First-principles data

At the r²SCAN+rVV10 + transition-state theory with a kT/h prefactor level, a Si dangling bond with mixed back-bonding (two O, one Si) near SiO2-covered Si(110) (1.4 Å into the amorphous SiO2 from interface 1, total charge 0, reaction: Si-H + H2O → Si-OH + H2) (remark: one path at one site in one model; not checked against measurements) shows a log10(k_forward [s⁻¹]), ZPE included, at 125 °C of -5.9 and a log10(k_forward [s⁻¹]), ZPE included, at 400 °C of 2.0.